Computed values

zinc oxide (ZnO), $\mathrm{Sn_{Zn}}$, net spin 0 μB at charge +2 and 1 μB at charge +1 | HISS (remark: such values missed their lab check) | vertical optical transition energy for electron ionization at q = +1 1.10 eV | E$_{em}$ for hole capture at q = +1 (vertical, if radiative) 2.36 eV
HZO (HfZrO$_{4}$) (Pc), ($\mathrm{W_{Hf}}$ + $\mathrm{H_{i}}$) complex, net spin 2 μB at charge -1 and 1 μB at charge -2, in a metastable form at charge -2 | DD-r2SCAN (remark: such values missed their lab check) | vertical optical transition energy for electron ionization at q = -2 2.39 eV
rutile titanium dioxide (P4$_{2}$/mnm), $\mathrm{Ru_{Ti}}$, net spin 1 μB at charge +3 and 2 μB at charge +2 | r²SCAN (remark: depends on the cell's size; the host also self-traps holes; such energies were too low in their lab check) | vertical absorption energy for exciting a valence band electron to the defect at charge +3 0.65 eV
cubic indium oxide, $\mathrm{Ru_{In}}$, on the In site with 6 O neighbours at a mean 2.18 Å, net spin 2 μB at charge +1 and 1 μB at charge 0 | DD-r2SCAN (remark: such values missed their lab check) | vertical optical transition energy for electron ionization at q = 0 1.35 eV
aluminum nitride (AlN), ($\mathrm{Si_{Al}}$ + $\mathrm{V_{N}}$) complex, net spin 1 μB at charge -1 and 0 μB at charge -2, in a metastable form at charge -2 | r²SCAN (remark: one charge is never the lowest (negative U); a lower electronic state was found; such energies were too low in their lab check) | vertical optical transition energy for electron ionization at q = -2 0.80 eV | E$_{em}$ for hole capture at q = -2 (vertical, if radiative) 4.11 eV
fluorite calcium fluoride, $\mathrm{La_{Ca}}$, net spin 1 μB at charge 0 and 0 μB at charge -1, in a metastable form at charge -1 | r²SCAN (remark: one charge would lose its carrier to a band; such energies were too low in their lab check) | vertical optical transition energy for electron ionization at q = -1 1.01 eV | E$_{em}$ for hole capture at q = -1 (vertical, if radiative) 7.02 eV
beta-Si3N4 (P63/m), Hf on Si's site next to a vacancy of N, on the N site with 3 Si neighbours at a mean 1.73 Å, net spin 0 μB at charge -1 and 1 μB at charge -2, in a metastable form at charge -2 | r²SCAN (remark: such energies were too low in their lab check) | vertical optical transition energy for electron ionization at q = -2 1.30 eV | E$_{em}$ for hole capture at q = -2 (vertical, if radiative) 3.69 eV | vertical absorption energy for exciting a valence band electron to the defect at charge -1 4.98 eV
hafnium silicate (HfSiO$_{4}$) (I4$_{1}$/amd), $\mathrm{Ti_{Hf}}$, net spin 1 μB at charge -1 and 2 μB at charge -2 | HISS (remark: such values missed their lab check) | vertical optical transition energy for electron ionization at q = -2 2.56 eV | E$_{em}$ for hole capture at q = -2 (vertical, if radiative) 5.64 eV | vertical absorption energy for exciting a valence band electron to the defect at charge -1 8.16 eV
monoclinic hafnium oxide, ($\mathrm{Lu_{Hf}}$ + $\mathrm{Lu_{Hf}}$) complex, net spin 1 μB at charge -1 and 0 μB at charge -2, in a metastable form at charge -1 | DD-r2SCAN (remark: one charge is never the lowest (negative U); the pair isn't bound at some charges; the host also self-traps holes; such values missed their lab check) | vertical absorption energy for exciting a valence band electron to the defect at charge -1 2.55 eV
beta-Ga2O3 (C2/m), C on O's site next to interstitial H, on the O site with 3 Ga neighbours at a mean 1.91 Å, net spin 0 μB at charge +1 and 1 μB at charge 0, in a metastable form at charge +1 | DD-r2SCAN (remark: a lower electronic state was found; one charge is never the lowest (negative U); such values missed their lab check) | vertical optical transition energy for electron ionization at q = 0 4.91 eV
m-zirconia, $\mathrm{Sr_{Zr}}$, net spin 1 μB at charge +1 and 0 μB at charge 0 | r²SCAN (remark: the same atoms are lower as another defect; the host also self-traps holes; such energies were too low in their lab check) | vertical absorption energy for exciting a valence band electron to the defect at charge +1 1.34 eV